First-principles data

* HfSnS2Te2 (space group #164), point defect Se_{S}, 1 in 8: rVV10 energy of substitution 0.26 eV
* ZrMo3S6Te2 (space group #156), neutral point defect Mo_{Te} (site 1 of 2), 36-atom cell: LDA density of electronic states g(E) within roughly 0.4 eV on either side of the Fermi level 0.386 states/eV per atom
* Y6CoBr10 (space group P-1): HISS max. atomic spin moment ms 1.430 μB
* Sc2SiTe (space group #166), (10-10) face, 4.5 Å film: r2SCAN+SOC WF 3.85 eV
* Co5Ni (space group #189), (10-10) face, 14.8 Å film: PBEsol WF 4.51 eV
* YSc3Cu4 (space group #123): PBEsol (remark: doubtful: the average over energy may be far from the value at the Fermi level itself, and can even change the other way) density of electronic states g(E) within roughly 0.4 eV on either side of the Fermi level 0.814 states/eV per atom
* Mo2RuNi, (100) film, about 8 Å thick ({110} on the underlying tetragonal axes), with Cu for the outermost Ni: BEEF-vdW density of electronic states g(E) within roughly 0.2 eV on either side of the Fermi level 0.970 states/eV per atom
* BaCaPb (space group #62): r²SCAN volume 38.9 A^3/atom
* MgTiAu4 (space group #123), (101) face, 12.7 Å film: HSE12 computed bandgap 0.00 eV
* Sc5BiSe4 (space group Immm), (010) surface, 8.3 Å film: BEEF-vdW (remark: doubtful: it includes the strain energy of another functional's geometry) surface energy γ 0.36 J m⁻²
* Ca5Au2 (space group #15), (001) face, 7.6 Å film: r²SCAN average nearest-neighbor distance ⟨dNN⟩ 2.934 Å, z_max − z_min of the slab's atomic positions 6.214 Å, minimum nearest-neighbour distance 2.841 Å
* Co2NiCu3 (space group #156), point defect Fe_{Cu} (site 1 of 6), 16.7% Fe: LDA density of electronic states g(E) within roughly 0.4 eV on either side of the Fermi level 1.046 states/eV per atom, max. atomic spin moment ms 2.056 μB